| crystal | symmetry | case | method | remark | result |
|---|---|---|---|---|---|
| rhombohedral HfSeHBr | R3m, no. 160 | - | r²SCAN+D3(BJ) | - | hole effective mass m$_{h}$* harmonically averaged over directions 0.707 m_e; modulus of rigidity (Hill average) 26.54 GPa; VRH Young's modulus 66.27 GPa; elastic stiffness constant C$_{11}$ 163.5 GPa; elastic stiffness constant C$_{12}$ 44.48 GPa |
| orthorhombic SrPtH$_{4}$ | Immm, no. 71 | - | revTPSS | - | hole effective mass m$_{h}$* harmonically averaged over directions 0.477 m_e |
| orthorhombic Co$_{5}$Al$_{6}$ | Immm, no. 71 | - | HSE06 hybrid DFT | - | volume 12.0 Å^3/atom |
| orthorhombic C$_{2}$Cl$_{2}$FNS | P2$_{1}$2$_{1}$2$_{1}$, no. 19 | (001)-plane biaxial strain: +3.6% | HSEsol | - | computed lowest direct bandgap 5.165 eV |
| tetragonal Li$_{2}$MnCl$_{4}$ | I-4, no. 82 | - | GW (G₀W₀@HSE06) | - | computed bandgap 7.31 eV |
| rhombohedral GaIn$_{4}$AsBi$_{4}$ | R3m, no. 160 | - | r2SCAN meta-GGA | - | density of states within about 0.2 eV of the Fermi energy 0.120 states/eV per atom |
| tetragonal Pt$_{2}$Ag$_{3}$ | I4/mmm, no. 139 | lattice fixed to that of Pt$_{2}$Pd$_{3}$ | DFT (PBEsol) | - | density of states within about 0.2 eV of the Fermi energy 0.448 states/eV per atom; modulus of rigidity (Hill average) 70.60 GPa; VRH Young's modulus 194.3 GPa; elastic stiffness constant C$_{11}$ 372.2 GPa; elastic stiffness constant C$_{12}$ 176.8 GPa; elastic stiffness constant C$_{13}$ 238.0 GPa |
| triclinic ZrICl | P1, no. 1 | Cm atomic arrangement | r²SCAN+D3(BJ) | - | volume 28.6 Å^3/atom |
| tetragonal PdNiInSn | P4mm, no. 99 | -3.6% axial strain in the [001] direction | r2SCAN meta-GGA | - | density of states within about 0.2 eV of the Fermi energy 0.362 states/eV per atom; average band velocity magnitude at E$_{F}$ 6.925 10⁵ m/s; total energy per atom referenced to zero strain 11.75 meV per atom; σ$_{uniaxial}$ (tensile > 0) -6.302 GPa |
| rhombohedral Pt$_{3}$NiS$_{8}$ | R-3m, no. 166 | - | HSE06+D3(BJ) | - | computed lowest direct bandgap 1.060 eV |
| monoclinic ZrNbCu$_{2}$Sn$_{4}$ | Cm, no. 8 | - | BEEF-vdW | doubtful: it includes the strain energy of another functional's geometry | ΔE$_{f}$ -0.12 eV per atom |
| triclinic MnPd$_{4}$Cu | P-1, no. 2 | - | HSE06 hybrid DFT | doubtful: it includes the strain energy of another functional's geometry | ΔE$_{f}$ -0.36 eV per atom |
| tetragonal PuRh$_{2}$Si$_{2}$ | I4/mmm, no. 139 | - | rVV10 | not the ground state | density of states within about 0.2 eV of the Fermi energy 1.187 states/eV per atom; spin polarization around the Fermi energy 63.01 %; max. atomic spin moment m$_{s}$ 5.007 μ_B |
| orthorhombic W$_{3}$VS$_{6}$Te$_{2}$ | Imm2, no. 44 | - | HSE06+D3(BJ) | - | computed bandgap 0.00 eV |
| tetragonal SnGe$_{2}$SiS$_{8}$ | P-4, no. 81 | - | r2SCAN meta-GGA | - | ΔE$_{f}$ -0.50 eV per atom |
| tetragonal SnWS$_{4}$ | P-4m2, no. 115 | lattice fixed to that of TiSnS$_{4}$ | HSE06 hybrid DFT | - | computed bandgap 0.00 eV |